First-principles data

SevenNet-0 (machine-learned potential) gives rhombohedral AlNi2Fe2 in R-3m, no. 166 a volume of 11.6 Å^3/atom. GGA-PBEsol gives tetragonal Ga6HfY in P4/mmm, no. 123 (remark: doubtful) an electronic DOS in a window of about ±0.2 eV centered on the Fermi energy of 0.270 states/eV per atom. r2SCAN-L gives rhombohedral Sc2SiSe in R-3m, no. 166 an electronic DOS in a window of about ±0.2 eV centered on the Fermi energy of 0.192 states/eV per atom and a Fermi velocity averaged over the Fermi surface of 5.133 10⁵ m/s. PET-OMat-S (machine-learned potential) gives rhombohedral HfMnF6 in R-3, no. 148 (remark: without LO-TO splitting) a highest-frequency Γ mode without LO–TO splitting of 636 cm-1. GGA-PBEsol gives tetragonal In2AuNb in P4/mmm, no. 123 (lattice parameters set to NbCuIn2 values) an e-ph resistivity at room temperature (I ∥ ab) of 10.36 μΩ-cm, a c-axis ρe-ph at room temperature of 9.239 μΩ-cm, an electron-phonon coupling constant λ of 0.156 and a conduction-electron mean free path at room temperature of 22.13 nm. r²SCAN gives Rb2TeO2F4 in I4/m (remark: without LO-TO splitting) a highest-frequency Γ mode without LO–TO splitting of 832 cm-1. HISS+SOC predicts that rhombohedral PdRuO2 in R-3m, no. 166 has a volume of 11.7 Å^3/atom. r²SCAN predicts that monoclinic Ca4Cl5F3 in Pm, no. 6 has a max. Γ phonon freq. (computed cell) of 360.1 cm-1. PET-MAD-S 1.6 (machine-learned potential) predicts that cubic LiNaTe in F-43m, no. 216 (remark: without LO-TO splitting) has a highest-frequency Γ mode without LO–TO splitting of 215 cm-1. r²SCAN predicts that trigonal GaIn2Sc3N6 in P3m1, no. 156 has a heat of formation of -1.05 eV per atom. SOGGA predicts that rhombohedral Zn3CdS3Se in R3m, no. 160 has a directionally averaged hole effective mass (harmonic mean) of 0.341 mₑ. GGA-PBEsol gives orthorhombic HfSc2N in Immm, no. 71 a heat of formation of -0.99 eV per atom. HSE gives hexagonal NbZrN2 in P-6, no. 174 a theoretical energy band gap of 0.00 eV. GGA-PBEsol gives tetragonal W2V in I4/mmm, no. 139 (sheared by +1.5% between the [001] and [110] axes) (remark: without LO-TO splitting) a highest-frequency Γ mode without LO–TO splitting of 309 cm-1. HSE predicts that RuPt in P4/nmm has a volume of 14.2 Å^3/atom. GGA-PBEsol gives tetragonal HgPtTi in P4/nmm, no. 129 a heat of formation of -0.51 eV per atom.